{"compound": "the reaction Hf(cyclo[CCHCHCHCH])(Cp)* → Hf(cyclo[CCHCHCHCH])* + (Cp)* on Hf/N-terminated HfN(100)", "method": "harmonic transition-state theory on r2SCAN+rVV10//rev-vdW-DF2", "remark": "the same calculation in rev-vdW-DF2 missed its lab check on barriers; DFT didn't follow the whole path", "log10 of the rate constant of the forward reaction in s⁻¹ at 200 °C": -0.2, "log10 of the rate constant of the forward reaction in s⁻¹ at 300 °C": 2.1, "log10 of the rate constant of the forward reaction in s⁻¹ at 400 °C": 3.7}
{"compound": "TiTaN2", "space_group": "I41/amd", "system": "Sb on Ta's site, an ordered alloy", "method": "DFT-r2SCAN", "remark": "not checked against measurements", "solution energy of Sb relative to bulk Sb and bulk Ta [eV]": 6.30}
{"compound": "encounter complex in the gas-phase protolytic reaction of W(OH)2F4 with H2O yielding W(OH)3F3 and HF", "system": "singlet state", "method": "ωB97X-D3(BJ)", "H-F internuclear distance for the bond formed in going from reactants to products [Å]": 2.13, "Mayer bond order of the H–F bond formed in the reaction": 0.02}
{"compound": "reaction Ru(CH2CHCHCH2)(PhEt)* → Ru(PhEt)* + CH2CHCHCH2* on Ru(0001) precovered with 7.5 O per nm²", "system": "1.59 nm² cell, PhEt: ethylbenzene", "method": "harmonic transition-state theory on RPBE//rev-vdW-DF2", "remark": "the barrier may be far too high, as the path may not begin at the reactant's lowest pose; DFT didn't follow the whole path; the saddle is mainly another motion than the bond's breaking; may be too fast, as any rise to the separated fragments isn't counted", "log10(reaction probability per collision from the gas) at 300 °C, site blocking by the layer ignored": -27.0}